First-principles data

Task: estimate the DFT (LDA) result for a Ti<sub>3</sub>Cu<sub>2</sub>Al<sub>4</sub>(001) slab (#12) (6.8 Å thick).
Answer: density of states within about 0.2 eV of the Fermi level 0.815 states/eV per atom

Q: What does HSE12 give for Cs<sub>2</sub>BaCd<sub>2</sub>Te<sub>4</sub> (#12)?
A: The calculated smallest direct gap is 2.541 eV.

Task: estimate the DFT (LDA) result for ordered PtSe<sub>0.75</sub>S<sub>0.25</sub> (#221) (remark: doubtful: it includes the strain energy of another functional's geometry).
Answer: formation energy -0.03 eV/atom

Q: What does MS-PBEl give for Ga substituting for Zn in LaPt2Zn2 (I4/mmm) (25% Ga)?
A: The density of states within about 0.4 eV of the Fermi level is 0.489 states/eV per atom.

Task: estimate the rev-vdW-DF2 result for CaMgP<sub>2</sub>Se<sub>6</sub> (#146).
Answer: volume 25.3 Å³/atom

Q: What does DFT (PBEsol) give for an YWN<sub>3</sub>(001) slab (#63) (12.0 Å thick)?
A: The electron affinity is 4.93 eV.

Q: What does PBEsol+DMFT give for a MgMnF<sub>4</sub>(001) slab (#15) (3.6 Å thick)?
A: The largest lasting moment of a d shell in the paramagnet is 4.931 μB and the largest instantaneous moment of a d shell is 4.938 μB.

Q: What does SG4 give for TaNb<sub>2</sub>O<sub>6</sub> (#136)?
A: The density of states within about 0.4 eV of the Fermi level is 0.324 states/eV per atom.

Task: estimate the DFT (PBEsol) result for a BaVSn<sub>2</sub>F<sub>8</sub>(110) slab (#2) (10.4 Å thick).
Answer: calculated band gap 0.00 eV

Q: What does MS-B86bl give for Ti<sub>Zr</sub> (site 1 of 2) in Zr<sub>3</sub>Ir<sub>2</sub>NiZnAl<sub>2</sub> (#8) (sublattice concentration 1/9) (remark: doubtful: it includes the strain energy of another functional's geometry)?
A: The substitution energy is 0.41 eV.

Task: estimate the rVV10 result for a free-standing 2D crystal of CaS<sub>2</sub>C<sub>2</sub>O<sub>6</sub>F<sub>6</sub> (#148) (1L) (remark: doubtful: two programs disagree under rVV10).
Answer: calculated band gap 6.26 eV

Q: What does DD-r²SCANH give for B<sub>4</sub>N<sub>3</sub>P (#38)?
A: The calculated widest gap near the Fermi level is 1.697 eV and the calculated gap between filled and empty levels is 1.697 eV.